Computed values

We ran rev-vdW-DF2 on adsorbed layer of O atoms on Al-terminated Al<sub>3</sub>Ti(110) (1.4 nm² of surface per periodic cell) (remark: not checked against measurements; the surface itself rearranges; lies above a mixture of thinner and denser layers in rev-vdW-DF2) and found that its integral formation energy per adsorbate at 8.6 nm⁻², referred to gaseous O<sub>2</sub> is -4.27 eV and its integral formation energy per adsorbate at 10.7 nm⁻², referred to gaseous O<sub>2</sub> is -4.35 eV.